Computed values

Ir9FeTa2 [P4/mmm] by r²SCAN -> EFG V_zz (Ta) -1.34 ×10²¹ V/m², quadrupole asymmetry parameter for tantalum 0.00, abs(C_Q) for Ta 102 MHz, max. NQR freq. (Ta) 21.9 MHz, EFG V_zz (Fe) 0.66 ×10²¹ V/m², quadrupole asymmetry parameter for iron 0.00
Zn3Cs2SiAs4 [C222] by r2SCAN+rVV10 -> EFG V_zz (Cs) -6.20 ×10²¹ V/m², quadrupole asymmetry parameter for cesium 0.22, abs(C_Q) for Cs 0.514 MHz, max. NQR freq. (Cs) 0.110 MHz, EFG V_zz (Si) -1.09 ×10²¹ V/m², quadrupole asymmetry parameter for silicon 0.01
MnKP [P4/nmm] by r2SCAN+rVV10 -> EFG V_zz (K) -0.085 ×10²¹ V/m², quadrupole asymmetry parameter for potassium 0.00, abs(C_Q) for K 0.124 MHz, max. NQR freq. (K) 0.062 MHz, EFG V_zz (Mn) 2.82 ×10²¹ V/m², quadrupole asymmetry parameter for manganese 0.00
Mn2Fe3 [C2/c] by r²SCAN -> EFG V_zz (Mn) -1.65 ×10²¹ V/m², quadrupole asymmetry parameter for manganese 0.78, abs(C_Q) for Mn 13.2 MHz, max. NQR freq. (Mn) 3.61 MHz
YTiCo [P4/nmm] by r²SCAN -> EFG V_zz (Co) -0.54 ×10²¹ V/m², quadrupole asymmetry parameter for cobalt 0.00, abs(C_Q) for Co 5.51 MHz, max. NQR freq. (Co) 1.18 MHz
FeSr2SbO6 [I4/m] by r2SCAN+U -> EFG V_zz (Sr) -3.58 ×10²¹ V/m², quadrupole asymmetry parameter for strontium 0.00, abs(C_Q) for Sr 26.4 MHz, max. NQR freq. (Sr) 4.40 MHz, EFG V_zz (Fe) 0.71 ×10²¹ V/m², quadrupole asymmetry parameter for iron 0.00
Li2CdGeS4 [Pmn21] by r²SCAN -> EFG V_zz (Ge) -0.192 ×10²¹ V/m², quadrupole asymmetry parameter for germanium 0.26, abs(C_Q) for Ge 0.909 MHz, max. NQR freq. (Ge) 0.151 MHz
Ba2Zn2SnAs4 [C2/m] by r2SCAN+rVV10 -> EFG V_zz (Ba) -0.93 ×10²¹ V/m², quadrupole asymmetry parameter for barium 0.40, abs(C_Q) for Ba 5.31 MHz, max. NQR freq. (Ba) 2.72 MHz, EFG V_zz (Zn) 4.07 ×10²¹ V/m², quadrupole asymmetry parameter for zinc 0.63
NiCo6La12 [Im-3] by r²SCAN -> EFG V_zz (La) -8.47 ×10²¹ V/m², quadrupole asymmetry parameter for lanthanum 0.54, abs(C_Q) for La 42.2 MHz, max. NQR freq. (La) 8.76 MHz, EFG V_zz (Co) -2.92 ×10²¹ V/m², quadrupole asymmetry parameter for cobalt 0.16
FeIn2S4 [I-42m] by r2SCAN+rVV10 -> EFG V_zz (Fe) 15.9 ×10²¹ V/m², quadrupole asymmetry parameter for iron 0.00, EFG V_zz (In) -0.55 ×10²¹ V/m², quadrupole asymmetry parameter for indium 0.05, abs(C_Q) for In 10.3 MHz, max. NQR freq. (In) 1.71 MHz
RhTiP [P-62m] by r²SCAN -> EFG V_zz (Ti) -1.90 ×10²¹ V/m², quadrupole asymmetry parameter for titanium 0.76, abs(C_Q) for Ti 11.3 MHz, max. NQR freq. (Ti) 2.28 MHz, EFG V_zz (Rh) -4.89 ×10²¹ V/m², quadrupole asymmetry parameter for rhodium 0.39
Sc3Ni2Cu [P4/mmm] by r²SCAN -> EFG V_zz (Cu) -0.10 ×10²¹ V/m², quadrupole asymmetry parameter for copper 0.00, abs(C_Q) for Cu 0.553 MHz, max. NQR freq. (Cu) 0.277 MHz
SrAu2 [I41/amd] by r²SCAN -> EFG V_zz (Sr) 3.09 ×10²¹ V/m², quadrupole asymmetry parameter for strontium 0.00, abs(C_Q) for Sr 22.8 MHz, max. NQR freq. (Sr) 3.80 MHz
Ca4N2Te [Cmcm] by r²SCAN -> EFG V_zz (N) -1.30 ×10²¹ V/m², quadrupole asymmetry parameter for nitrogen 0.01, abs(C_Q) for N 0.640 MHz, max. NQR freq. (N) 0.482 MHz, EFG V_zz (Te) -15.1 ×10²¹ V/m², quadrupole asymmetry parameter for tellurium 0.21
cubic WCaSr2O6 by r²SCAN -> EFG V_zz (Sr) 0.00 ×10²¹ V/m², EFG V_zz (Ca) 0.00 ×10²¹ V/m², EFG V_zz (W) 0.00 ×10²¹ V/m², EFG V_zz (O) -1.29 ×10²¹ V/m², quadrupole asymmetry parameter for oxygen 0.00, abs(C_Q) for O 0.798 MHz
CH8BLiN2O [C2/c] by r2SCAN+rVV10 -> EFG V_zz (O) 12.6 ×10²¹ V/m², quadrupole asymmetry parameter for oxygen 0.85, abs(C_Q) for O 7.83 MHz, max. NQR freq. (O) 2.12 MHz